Calculated properties

| Compound | Symmetry | Method | Bulk modulus [GPa] |
|---|---|---|---|
| Co<sub>2</sub>Be<sub>9</sub>Al | No. 115 | r²SCAN | 158 |
| Ba<sub>8</sub>Sc<sub>3</sub>Sb<sub>5</sub>O<sub>24</sub> | No. 221 | r²SCAN | 150 |
| HgZn2Te3 | Cc | r2SCAN+rVV10 | 49 |
| ordered Ge<sub>0.5</sub>Si<sub>0.5</sub>O<sub>2</sub> | No. 65 | r²SCAN | 283 |
| CdSnAsP | No. 24 | r2SCAN+rVV10 | 62 |
| ordered La<sub>2</sub>NiZr<sub>0.5</sub>Ti<sub>0.5</sub>O<sub>6</sub> | No. 2 | r2SCAN+U | 162 |
| Ti<sub>4</sub>SiC<sub>3</sub> | No. 166 | r²SCAN | 207 |
| SrCu<sub>6</sub>O<sub>4</sub> | No. 60 | r2SCAN+U | 62 |
| TaRe<sub>2</sub>Al | No. 225 | r²SCAN | 263 |
| CaY5P2S4 | C2/m | r²SCAN | 88 |
| SnSi<sub>5</sub> | No. 164 | r²SCAN | 82 |
| WRuOs<sub>6</sub> | No. 187 | r²SCAN | 400 |
| InZrSe2S | P-3m1 | r2SCAN+D3 | 32 |
| ordered Sn<sub>0.5</sub>Ge<sub>0.5</sub>S | No. 11 | r2SCAN+rVV10 | 25 |
| RuAl<sub>3</sub> | No. 139 | r²SCAN | 158 |
| Pt<sub>2</sub>IrTeSe<sub>5</sub> | No. 8 | r²SCAN | 54 |
| Hf3NbNi2 | Fd-3m | r²SCAN | 153 |
| CuBS2 | R3c | r²SCAN | 48 |
| ordered CsBa<sub>0.25</sub>Sr<sub>0.75</sub>AsO<sub>3</sub> | No. 1 | r²SCAN | 18 |
| full-Heusler Rh<sub>2</sub>MnPb | - | r²SCAN | 168 |
| K2NaSbS4 | I-42m | r2SCAN+rVV10 | 22 |
| MgHgZn2Se4 | I-42m | r2SCAN+rVV10 | 59 |
| ordered CdTe<sub>0.25</sub>Se<sub>0.75</sub> | No. 25 | r2SCAN+rVV10 | 51 |
| NaY<sub>2</sub>SeS<sub>2</sub> | No. 194 | r²SCAN | 55 |
| BaTi<sub>2</sub>VCo<sub>3</sub>Sb<sub>4</sub> | No. 160 | r²SCAN | 90 |
| MgAg<sub>2</sub>Sb | No. 139 | r²SCAN | 72 |
| Ni<sub>2</sub>BeSi | No. 225 | PBEsol | 216 |
| Ba4ZrO6 | R-3c | r²SCAN | 83 |
| ScNb3O8 | P-4m2 | r²SCAN | 180 |
| Li<sub>3</sub>Ag<sub>3</sub>PbBr<sub>8</sub> | No. 160 | r2SCAN+rVV10 | 32 |
| FeCoP<sub>2</sub> | No. 14 | r²SCAN | 214 |
| Ir<sub>8</sub>ZnAl<sub>7</sub> | No. 221 | r²SCAN | 252 |